| Formula | Symmetry | Case | Method | Remark | Bulk modulus B0 [GPa] | observed |
|---|---|---|---|---|---|---|
| AlCaCo2Y | Imm2 | - | r²SCAN | - | 83 | - |
| Ga2SnTe | I-42d | - | PET-OMat-S (machine-learned potential) | - | 35 | - |
| SnV7 | I4/mmm | - | HSE | - | 196 | - |
| FeGa5Ni4 | P4/mmm | - | PET-OMat-S (machine-learned potential) | - | 155 | - |
| Ge4Ir7Ni | C2/m | - | SevenNet-l3i5 (machine-learned potential) | - | 242 | - |
| CdI2-type zirconium diselenide | - | - | r²SCAN+D3(BJ) | - | 35 | - |
| Pb2Sn2MgSe5 | R3m | - | PET-OMat-S (machine-learned potential) | - | 47 | - |
| AgNi3Cu2 | P-3m1 | - | PET-OMat-S (machine-learned potential) | - | 156 | - |
| KSe4TaTl2 | I-42m | fixed RbTl2TaSe4 cell | r²SCAN | - | 17 | - |
| Br (bromine) | P2_1/c | - | SevenNet-l3i5+D3(BJ) (machine-learned potential) | doubtful: it relaxed to a cell whose proportions differ from the given one's by over 8% | 16 | Br2 (solid, Cmce): bulk modulus 12.2 GPa |
| MoSn2 | Fddd | - | PET-OMat-S (machine-learned potential) | - | 116 | - |
| CCuMnSc2 | P4/mmm | - | GGA-PBEsol | not the ground state | 112 | - |
| GaPd | Pm-3m | - | HSE | - | 144 | - |
| Zr2CrHf2Mn | Cmcm | - | PET-OMat-S (machine-learned potential) | - | 103 | - |
| FeSn4 | P4/mcc | - | GGA-PBEsol | - | 68 | - |
| Fe2NiPtSn4V4 | I-4 | fixed Nb4Fe2NiPtSn4 cell | GGA-PBEsol | - | 110 | - |